We ran PBEsol on orthorhombic iridium(IV) oxide (IrO₂) (Pbcn, orthorhombic) and found that its ρ is 11.95 g/cc, its energy relative to competing phases is 89 meV/atom and its total DOS at the Fermi energy is 0.75 per eV per atom. Measurements on IrO2 (tetragonal, P42/mnm) find a density of 11.66 g/cm³. When W2N3 (P63/mmc) is calculated with rev-vdW-DF2, the ρ is 12.08 g/cc, the energy relative to competing phases is 355 meV/atom and the total DOS at the Fermi energy is 0.41 per eV per atom. When cubic yttrium sesquioxide (Ia3̄, cubic) is calculated with r2SCAN, the ρ is 5.02 g/cc and the cohesive energy is 7.22 eV atom⁻¹. When it is measured, the density is 5.03 g/cm³ (cubic, theoretical density) and the cohesive energy is 7.257 eV per atom (heats of formation). We ran r2SCAN+rVV10 on rhombohedral BaNbO₃ (R3̄m, rhombohedral) and found that its ρ is 6.19 g/cc, its energy relative to competing phases is 223 meV/atom, its cohesive energy is 6.48 eV atom⁻¹ and its total DOS at the Fermi energy is 0.16 per eV per atom.